Calculated properties

formula  symmetry  method  mean distance from Sc to its 5 nearest neighbours [Å]  mean distance from Zr to its 5 nearest neighbours [Å]
Pb8Sc5Zr3  Cm, monoclinic  r²SCAN  2.987  3.001
Pb8Sc3Zr5  Cm, monoclinic  r²SCAN  2.978  2.993